DFT results

When an SnS-type monolayer of PbSe (relaxed from a polar start) is calculated with r²SCAN+rVV10 (remark: not checked against measurements; it has no polar well), the unit-cell length along the armchair direction is 4.364 Å, the lattice constant along the zigzag (ZZ) axis is 4.364 Å, the distance between the top and bottom atomic planes is 2.82 Å and the armchair component of the polar cation displacement is -0.001 Å.
We ran DFT (LDA) on SnS-type Janus monolayer PbGeTe$_2$ having Ge–Te atoms on the top face and Pb–Te atoms on the bottom face (structural relaxation initialized in a polar state) (remark: not checked against measurements) and found that its unit-cell length along the armchair direction is 4.481 Å, its lattice constant along the zigzag (ZZ) axis is 4.336 Å, its distance between the top and bottom atomic planes is 3.06 Å, its armchair component of the polar cation displacement is 0.229 Å, its in-plane dipole moment per unit area (2D polarization) is 222 pC/m and its step in the planar-averaged electrostatic potential, upper vacuum minus lower is -0.566 V.
When a SnS-type single-layer SnSiSeTe (top sublayer Si + Se, bottom sublayer Sn + Te) (structural relaxation initialized in a polar state) is calculated with DFT (r2SCAN) (remark: not checked against measurements; another form is lower than the polar one), the unit-cell length along the armchair direction is 5.207 Å, the lattice constant along the zigzag (ZZ) axis is 3.927 Å, the distance between the top and bottom atomic planes is 2.79 Å, the armchair component of the polar cation displacement is 0.747 Å and the step in the planar-averaged electrostatic potential, upper vacuum minus lower is -0.761 V.
We ran DFT-PBEsol on the SnS-type monolayer Ge$_2$STe with Ge and S in the upper half and Ge and Te in the lower half (structural relaxation initialized in a polar state) (remark: not checked against measurements; another form is lower than the polar one) and found that its unit-cell length along the armchair direction is 4.245 Å, its lattice constant along the zigzag (ZZ) axis is 3.961 Å, its distance between the top and bottom atomic planes is 2.69 Å, its armchair component of the polar cation displacement is 0.353 Å and its step in the planar-averaged electrostatic potential, upper vacuum minus lower is -0.082 V.
When an SnS-type monolayer of SnGeSe2 (Ge and Se above, Sn and Se below) (relaxed from a polar start) is calculated with DFT (LDA) (remark: not checked against measurements), the unit-cell length along the armchair direction is 4.197 Å, the lattice constant along the zigzag (ZZ) axis is 4.040 Å, the distance between the top and bottom atomic planes is 2.66 Å, the armchair component of the polar cation displacement is 0.245 Å, the in-plane dipole moment per unit area (2D polarization) is 251 pC/m and the step in the planar-averaged electrostatic potential, upper vacuum minus lower is -0.386 V.